orthorhombic Au$_{12}$AgIn$_{3}$ (Amm2), neutral silver on the indium site (Ag$_{\mathrm{In}}$) (site 1 of 2), 32-atom host supercell by DFT (PBEsol) → DOS within ~0.4 eV of E$_{F}$ 0.303 states/eV per atom